DFT results

| formula | space group | system | functional | remark | result |
|---|---|---|---|---|---|
| CsGd₂AgS₄ | #63 | - | Boltzmann equation in r2SCAN+rVV10 | without scattering by spins | anisotropy factor κ_lat(max)/κ_lat(min) at T = 300 K from the BTE with the r2SCAN meta-GGA 1.63; smallest principal value of the lattice thermal conductivity tensor at 300 K from the Boltzmann transport equation with r²SCAN 1.92 W/(m·K); isotropically averaged lattice contribution to the thermal conductivity at 300 K (vdW-corrected r2SCAN) 2.34 W/(m·K) |
| Rh3Bi2 | R-3m | - | DFT-r2SCAN | - | volume 19 A^3/atom |
| Sc₃AlO₆ | #148 | temperature: 300, mass of: Al, mass: 58.9 | Boltzmann equation in r2SCAN, with Al's mass set to 58.9 | - | directionally averaged κL at 300 K from the r2SCAN phonon BTE with one element's mass altered 15.67 W/(m·K); r2SCAN Boltzmann-transport lattice thermal conductivity κl along the best-conducting direction at 300 K after mass substitution on one element 16.23 W/(m·K); minimum over directions of the lattice thermal conductivity κl at 300 K from r2SCAN Boltzmann transport with mass substitution on one element 14.55 W/(m·K); r2SCAN-BTE phonon thermal conductivity anisotropy factor (highest/lowest direction) at 300 K after changing the atomic mass of one element 1.12; isotopically pure average lattice thermal conductivity at 300 K (r2SCAN, BTE, one element's mass changed) 15.67 W/(m·K); average frequency-normalised phonon broadening at 300 K from Boltzmann transport in r2SCAN with a modified mass for one element 1.29 % |
| Li2In4AlAs3Se4 | I-4m2 | bands: hse06, direction: fastest, kelvin: 300, field: 100, length: 50 | ensemble Monte Carlo (on r2SCAN's valleys corrected by HSE06) | - | maximum electron drift velocity 2.05 10⁷ cm/s; E-field to attain 90% of max. electron velocity 16 kV/cm; electric field at peak electron drift velocity 22 kV/cm; drop in electron drift velocity from its peak to its value at twice the peak field 31 %; electron drift velocity under an applied field of 100 kV/cm 0.85 10⁷ cm/s; average energy per electron in an electric field of 100 kV/cm 0.834 eV |
| NaSbTeO₆ | #150 | - | HISS | - | calculated bandgap energy Eg from HISS 4.37 eV; calculated Eg^dir − Eg (HISS) 0.06 eV |
| Ca2MgSiF2 | P63/mmc | - | DFT-r2SCAN | - | electronic dielectric constant 6.28; lowest optical phonon frequency ω_opt(Γ) 57 cm^-1; wavenumber of the highest vibrational mode at the Brillouin zone center with TO–LO splitting 455 cm^-1; wavenumber of the lowest infrared-active vibration 89 cm^-1; birefringence Δn at zero frequency 1.49 |
| TiVC | I-42d | - | DFT-r2SCAN | - | calculated band gap 0.0 eV |
| IrPS | #198 | - | r2SCAN+rVV10 | - | bulk modulus B0 210 GPa |